Calculated properties

Formula  Case  Functional  Remark  Result
a-InGaZnO4 at a low density of 5.53 g/cm³  Ga atom (bonded to 4 O at 1.80 to 1.94 Å), defect-free, quenched sample 2  HSE06 on r²SCAN geometries  such values missed their lab check; a learned potential made the glass; the sign means little, as η is near 1  ⁷¹Ga quadrupole coupling constant (C_Q) -22.3 MHz
amorphous oxide with a metal composition of In:Ga:Zn = 1:3:2  Ga atom (bonded to 4 O; 3.59 Å from the defect) at an O vacancy holding two H (charge +2; as one H on metal and a hydroxyl; the missing O was bonded to 2 In, 1 Ga and 1 Zn; nearest metals Ga at 1.7 Å, In at 2.2 Å, Zn at 2.6 Å, In at 2.7 Å and Ga at 3.7 Å)  r²SCAN  such values missed their lab check; a learned potential made the glass  ⁷¹Ga quadrupole coupling constant (C_Q) -19.2 MHz; asymmetry ηQ of the quadrupole coupling tensor 0.33
amorphous In-Ga-Zn oxide (In:Ga:Zn = 2:2:1)  Ga atom (bonded to 5 O at 1.87 to 1.98 Å), defect-free, quenched sample 8  r²SCAN with semicore states  such values missed their lab check; a learned potential made the glass  ⁷¹Ga quadrupole coupling constant (C_Q) 6.2 MHz
amorphous oxide with a metal composition of In:Ga:Zn = 1:2:1  Ga atom (bonded to 4 O; 3.25 Å from the defect) at an O vacancy (charge +2; the missing O was bonded to 2 Ga and 1 Zn; nearest metals Zn at 2.1 Å, Ga at 2.7 Å, Ga at 2.9 Å, Ga at 3.3 Å and Ga at 3.3 Å)  r²SCAN  such values missed their lab check; a learned potential made the glass; includes a lasting rearrangement of the glass  ⁷¹Ga quadrupole coupling constant (C_Q) 10.7 MHz; asymmetry ηQ of the quadrupole coupling tensor 0.67